Computed values

Calculations on an O atom (bonded to 3 Ga; 3.64 Å from the defect) at interstitial H (charge +1; as a hydroxyl; nearest metals Ga at 2.4 Å, Ga at 2.5 Å, In at 2.7 Å, Ga at 2.8 Å and Ga at 3.0 Å) in amorphous In-Ga oxide (In:Ga = 1:5) with r2SCAN (remark: such values missed their lab check; a learned potential made the glass) yield a ¹⁷O QCC (C_Q) of 3.88 MHz and an asymmetry parameter η of the electric field gradient tensor of 0.46.
Calculations on a substitutional niobium dopant in silicon (Si) (charge -1, spin 1, about Td symmetry, nucleus: Nb with 4 Si at 2.50 Å, part of the defect and with the most spin) with r2SCAN on HSE06 geometries (remark: transition-metal guests' couplings missed their lab check; the orbital term is left out, and may be large; in a test radical the isotropic part was over 25% off the all-electron value) yield an anisotropic hyperfine constant b of ⁹³Nb (A∥ = a + 2b) of 0.00 MHz.
With r2SCAN (VASP), we obtain for Te_Ru at the (111) intrinsic stacking fault in ruthenium (Ru) (space group Fm-3m) a relaxation volume far from the fault of 7.1 Å^3.
Calculations on the cleavage of the Si–N bond by HF in water for the Si(OH)3-NHCH3 cluster model of SiCN (3 further explicit waters, etchant at 1 mol/L, associative path) with PBE0-D3(BJ)/SMD//B3LYP-D4 (remark: this method missed its lab check; the change with temperature is unreliable; ωB97M-V's Si-N barriers are far below those from measured etch rates) yield a log10 of the reaction rate per bond in 1/s from the Eyring equation at 80 °C with 1 M etchant of 9.7.
Calculations on technetium incorporated on the silicon sublattice in zinc-blende Si0.5Ge0.5 (an ordered alloy, net spin 1 μB at charge 0 and 0 μB at charge -1) with HISS yield a configuration coordinate displacement ΔQ for the 0/-1 transition of 0.82 amu^½ Å and a maximum displacement of any atom between the q = 0 and q = -1 geometries of 0.04 angstrom.
With PBE0-D3(BJ)//ωB97X-D3(BJ), we obtain for Fe(CO)4(OH2)(g) dissociating to Fe(CO)3(OH2)(g) and CO(g) (remark: not checked against measurements; the double hybrid and the other functionals disagree) a dissociation energy at 0 K of 0.97 eV.
Calculations on an O atom (bonded to 1 In and 3 Zn at 1.92 to 2.12 Å) in amorphous multicomponent oxide with In, Ga and Zn cations in a mole ratio of 5:1:6 (defect-free, quenched sample 3) with LAK on r2SCAN geometries (remark: such values missed their lab check; a learned potential made the glass) yield a ¹⁷O QCC (C_Q) of -2.42 MHz.
With r2SCAN on r2SCAN+rVV10 geometries, we obtain for intact adsorbed iPrOH on clean Mo(110) (coverage 0.89 per nm²) a work function (WF) of the surface with the adsorbed species of 3.62 eV.
Calculations on one adsorbed Cu atom at an A-type step (square microfacet) of Cu(111) with an alternating Cu–Ni step edge with r2SCAN+rVV10 (remark: this method missed its lab check on barriers; the added element's arrangement is assumed) yield a diffusion barrier for hops on the terrace above the step of 0.073 eV, an E_d for hopping along the lower side of the step edge of 0.418 eV, an E_a for step descent by hopping (initial state at the upper step edge) of 0.557 eV, an Ehrlich-Schwoebel (ES) barrier, hopping mechanism, as descent saddle minus terrace saddle of 0.386 eV, an E_a for step descent by exchange (initial state at the upper step edge) of 0.470 eV and an ESB for descent by exchange (descent transition state relative to terrace transition state) of 0.299 eV.
Calculations on an Al atom (bonded to 5 O at 1.82 to 1.94 Å; 5.6 Å into the amorphous Al2O3 from the interface) in a stack of bixbyite-In2O3(001)/a-Al2O3 heterostructure with r2SCAN ΔSCF on HSE06 geometries (remark: atoms' shifts narrowly missed their lab check; one small model of the interface; the frozen core made Al's shifts 12% off in test molecules) yield an Al 2p core-level shift with respect to the mean binding energy in the a-Al2O3 interior of 0.13 eV.
With HSE06, we obtain for a boron vacancy defect in cubic boron nitride (charge -1, spin 1, about Cs symmetry, nucleus: B with 4 N at 1.49 to 1.58 Å, 3.06 Å from the atom with the most spin) (remark: in a test radical the isotropic part was over 25% off the all-electron value) a ¹¹B isotropic HFCC of -6.20 MHz and a dipolar hyperfine coupling T of ¹¹B (A∥ = a_iso + 2T) of 0.84 MHz.
With harmonic transition-state theory on r2SCAN+rVV10//rev-vdW-DF2, we obtain for the reaction Al(N(CH3)2)(dmap)* → Al(dmap)* + N(CH3)2* on Al/Ni-terminated NiAl(110) (dmap: 1-dimethylamino-2-propoxide) (remark: the same calculation in rev-vdW-DF2 missed its lab check on barriers) a log10 k_fwd (s⁻¹) at 200 °C of 1.9, a log10 k_fwd (s⁻¹) at 300 °C of 3.9, a log10 k_fwd (s⁻¹) at 400 °C of 5.3 and a log10 k_b (s⁻¹ per site, unit coverages) at 300 °C of 10.9.
Calculations on a Mo atom (in CHCl3MoO2; bonded to 2 O and 3 Cl, and to O of the surface) of the adsorbed product of the step O-MoCl4* + HCOOH → O-MoCl3(O2CH)* + HCl (earlier: MoCl5 binds at O-H and loses Cl as HCl) on α-cristobalite SiO2(101) with 4.9 single silanols per nm² (coverage 0.61 per nm²) with PBEsol ΔSCF on r2SCAN+rVV10 geometries (remark: not checked against measurements; the product may have lower forms; less sure, as electrons probably drifted into a level that the hole pulls down; about the mean of a spin-split line; functionals disagree widely; less sure for a transition metal in a compound) yield a core-level Mo 3d5/2 binding-energy shift (relative to Mo bonded to 6 C in gaseous hexacarbonylmolybdenum) of 3.32 eV.
Calculations on thermal ALD of RuSi on Ru/Si-terminated CsCl-type RuSi(110) from Ru(acac)3, then SiH2Cl2 (doses: 10 Pa for 2 s then 100 Pa for 10 s, with 5 s purges, acac: acetylacetonate) with a mean-field microkinetic model on optB88-vdW//rev-vdW-DF2 (worse than guessing on published processes) (remark: this model missed its lab check; the model has no sink for the precursor's carbon, so any that stays limits growth; some by-products' volatility is assumed; saturation is unsure, as dense layers rebuild the surface; no growth of RuSi, with solid SiO2 favoured; that may be false, as this functional puts deposition too far uphill) yield a net areal density of Ru atoms added per cycle at 100 °C of 0.00 atoms/nm², a net areal density of Si atoms added per cycle at 100 °C of 0.00 atoms/nm², a net areal density of Ru atoms added per cycle at 300 °C of 0.00 atoms/nm², a net areal density of Si atoms added per cycle at 300 °C of 0.00 atoms/nm², a net areal density of Ru atoms added per cycle at 400 °C of 0.00 atoms/nm² and a net areal density of Si atoms added per cycle at 400 °C of 0.00 atoms/nm².
Calculations on Hf substituting for one Pt atom in the first layer of the Pt(111) surface with RPBE on rescaled rev-vdW-DF2 geometries (remark: the same calculation in rev-vdW-DF2 missed its lab check on pure metals) yield a Hf-for-Pt substitution energy vs. solid hafnium and platinum of -3.74 eV and an energy change on moving the impurity to this site from an equivalent site 4.6 Å below the surface of 0.76 eV.
Calculations on one Xe atom in a-SiN:H ([H] = 20 at.%, cell composition Si44N62H26) (at one cell's lowest site, centred 2.17 Å from the nearest atom of the undisturbed glass, closest contact Xe to H 2.53 Å, at rest) with r2SCAN+rVV10 (remark: the glass is a bond-switching model) yield a Bader effective charge of xenon of 0.04 e, a maximum host-atom displacement of 0.47 angstrom and an E_strain (glass) of 0.41 eV.
With PBE0-D3(BJ), we obtain for the gas-phase reaction Mg(OiPr)2 → MgH(OiPr) + Me2CO a magnitude of the imaginary vibrational frequency at the first-order saddle point of 365 cm^-1, a d_TS(C-H), breaking bond of 2.037 angstrom, a d_TS(Mg-O), breaking bond of 1.992 angstrom and a transition-state Mg-H bond length (bond being formed) of 1.782 angstrom.
With RPBE, we obtain for S substituting Si at the Σ3 (112)[1-10] symmetric tilt GB in Fm3̄m fluorite CoSi2 (one solute atom per 1.04 nm²) (remark: not checked against measurements; the fracture surfaces are metastable) a Rice-Wang change in cleavage work per impurity atom (negative when embrittling), impurity at its minimum-energy site on either cleaved surface of -1.80 eV.
With rev-vdW-DF2, we obtain for SiClF3 adsorbed on Si-terminated MnP-type RhSi(011) (axes b < a < c) a ΔZPE_ads of 0.02 eV, a net QTAIM charge on the adsorbate of -0.06 e, a ΔΦ upon adsorption (1 adsorbate per 1.58 nm²) of 0.01 eV and a highest adsorbate normal-mode frequency (harmonic approximation) of 959 cm^-1.
With PBEsol on r2SCAN+rVV10 geometries, we obtain for a free-standing Hf0.5Zr0.5O2 slab (parent phase: polar orthorhombic Pca21, orientation: (001), cation layers: 6) (polar axis c, Hf and Zr in alternate planes, 1×2 cell, with 2 × (OH⁻ added on the positive face and H⁺ added on the negative face), doped with 1 La for Hf and 1 interstitial H per 53 Å² cell, dopants in the middle layers) (remark: not checked against measurements; includes a lasting rearrangement of the host) a doping reaction energy (reactants: H2O and hexagonal La2O3, by-product: monoclinic HfO2) of -0.162 eV per La.
With RPBE, we obtain for P substituting for Co at the coincidence interface of Si-terminated CoSi2(111) with β-Si3N4(0001) (one solute atom per 0.49 nm², matched at 4:1 surface cells, rotated by 0°, Si3N4 strained by -1.2% and -1.2%) (remark: the same calculation in r2SCAN missed its lab check; an idealized interface, with no sites tried inside the Si3N4; the fracture surfaces are metastable) a Rice-Wang change in cleavage work per impurity atom (negative when embrittling), impurity left on the CoSi2 side of the cleaved interface of -0.36 eV.
Calculations on (cyclopentadienyl)tris(dimethylamido)hafnium adsorbed on a full inhibitor layer of aniline (bound by aniline → C6H6N* + ½ H2; 2.0 per nm²), less one molecule per cell, on clean W(110) (1.48 nm² cell) with transition-state theory on r2SCAN+rVV10 (remark: not checked against measurements; with estimated vibrations) yield a molecular desorption activation energy from the local Arrhenius slope at 250 °C of 2.32 eV, a log₁₀ of the Arrhenius prefactor for desorption of the intact molecule, in s⁻¹, at 250 °C of 24.0, a log10[k_des,mol (s⁻¹)] at 150 °C of -3.7, a log10[k_des,mol (s⁻¹)] at 250 °C of 1.6 and a log10[k_des,mol (s⁻¹)] at 350 °C of 5.2.
Calculations on a vacancy of Ti in anatase TiO2 (space group I41/amd) (charge -3, spin 1/2, about C2v symmetry, nucleus: Ti with 6 O at 1.80 to 2.16 Å, 1.98 Å from the atom with the most spin, mean of 2 alike) with HSE06 (remark: this charge is never the stable one) yield a principal titanium-47 hyperfine parameter closest to zero of 4.19 MHz, a principal value of A(⁴⁷Ti) with the second-largest magnitude of 4.57 MHz, a ⁴⁷Ti hyperfine matrix eigenvalue with the largest absolute value of 4.80 MHz and a core contribution to A_iso(⁴⁷Ti) of -1.47 MHz.
With r2SCAN with semicore states, we obtain for an O atom (bonded to 2 In and 1 Ga at 1.81 to 2.22 Å) in amorphous multicomponent oxide with In, Ga and Zn cations in a mole ratio of 2:1:1 (defect-free, quenched sample 4) (remark: such values missed their lab check; a learned potential made the glass) a ¹⁷O QCC (C_Q) of 4.80 MHz.
With TASK, we obtain for O vacancy in the vicinity of the a-In2O3/a-HfO2 interface (1.3 Å into the amorphous In2O3 from interface 1) (remark: one site in one model; shallow levels aren't counted; a nearby site is lower; a lower state of another sort isn't counted; a lower structure may be missing) a stable charge state q for any E_F in the a-In2O3 gap of 2 e.
With HSE06 on r2SCAN geometries, we obtain for an H atom (of a hydroxyl; nearest O at 0.982 and 1.86 Å; its O has Ga at 2.00 Å (which has 5 O), In at 2.28 Å (5 O)) at interstitial H (charge +1; as a hydroxyl; nearest metals Ga at 2.4 Å, In at 2.6 Å, Ga at 2.8 Å, Ga at 2.9 Å and Zn at 3.0 Å) in a-InGaZnO4 (remark: such values missed their lab check, which had only other elements; a learned potential made the glass; includes a lasting rearrangement of the glass) a C_Q(²H) of 0.242 MHz and an asymmetry parameter η of the electric field gradient tensor of 0.10.
Calculations on gaseous SiH3SiH (name: silylsilylene) with ωB97M-V//ωB97X-D3(BJ) (remark: not checked against measurements) yield a vertical electron affinity (VEA) of 1.38 eV, an adiabatic electron affinity (AEA) of 1.53 eV and an anion vertical electron detachment energy (VEDE) of 1.61 eV.
Calculations on Pd5Bi2 (space group C2/m) (r2SCAN structure, axes b < c < a) with r2SCAN with spin–orbit coupling + Boltzmann transport with a constant mean free path (remark: not checked against measurements) yield a transverse orbital magnetoresistance Δρ/ρ at Bλ = 100 T nm (averaged over three axes) of 2.6 %, a transverse orbital magnetoresistance Δρ/ρ at Bλ = 1000 T nm (averaged over three axes) of 65 %, an orbital Δρ_∥/ρ_0 averaged over three axes at Bℓ = 100 T·nm of 1.5 % and an orbital Δρ_∥/ρ_0 averaged over three axes at Bℓ = 1000 T·nm of 27 %.
With r2SCAN molecular dynamics, we obtain for one impact of a neutral 35 eV Ar atom on pristine (-111) facet of m-HfO2 (incident along the normal, aimed at a point 0.1 Å from the middle of the widest gap between the top atoms, on a line that passes 0.30 Å from O 2.0 Å below the top and 1.78 Å from Hf 1.5 Å below the top, slab at 0 K, depths below the host's highest atom, negative above it) (remark: one trajectory, not a mean) an instantaneous slab kinetic energy (t = 28.9 fs) of 5.67 eV, an instantaneous slab kinetic energy (t = 39.9 fs) of 11.90 eV, an instantaneous slab kinetic energy (t = 83.1 fs) of 11.24 eV, an instantaneous slab kinetic energy (t = 115.8 fs) of 8.85 eV, an instantaneous slab kinetic energy (t = 130.3 fs) of 11.24 eV and an instantaneous slab kinetic energy (t = 158.8 fs) of 9.64 eV.
With r2SCAN+rVV10//rev-vdW-DF2, we obtain for AlI3* → AlI2* + I* on Al/Co-terminated CoAl(110) (remark: the same calculation in rev-vdW-DF2 missed its lab check; it probably has a faster way to split; the slab's lower magnetic state isn't used) a TS energy vs. gas-phase reactant of -3.71 eV.
With r2SCAN, we obtain for cobalt incorporated on the nitrogen sublattice in diniobium nitride (Nb2N) (space group P-31m) (the lowest of the inequivalent sites, rich limits set by the pure elements or spontaneous vacancies, ignoring other compounds) (remark: not checked against measurements) a heat of solution of bulk cobalt at the Nb-rich limit of 2.53 eV and a heat of solution of bulk cobalt at the N-rich limit of 5.68 eV.
Calculations on a single Ru adatom on Ti(0001) with both in-plane lattice constants reduced by 1.5% with RPBE (remark: the same calculation in r2SCAN+rVV10 missed its lab check on metal adatoms) yield an adsorption energy relative to the free atom (negative = bound) of -6.390 eV.